According to r2SCAN with semicore states, an O atom (bonded to 1 In, 2 Ga and 1 Zn at 1.88 to 2.16 Å) in amorphous InGaZnO4 of low density (5.53 g/cm³) (defect-free, quenched sample 3) (remark: such values missed their lab check; a learned potential made the glass) has a ¹⁷O QCC (C_Q) of 2.25 MHz.

At the HSE06 on r2SCAN geometries level, an O atom (bonded to 1 Ga and 3 Zn at 1.87 to 2.08 Å) in amorphous oxide with a metal composition of In:Ga:Zn = 1:3:6 (quenched structure 2, no defects) (remark: such values missed their lab check; a learned potential made the glass) shows a ¹⁷O QCC (C_Q) of 2.15 MHz.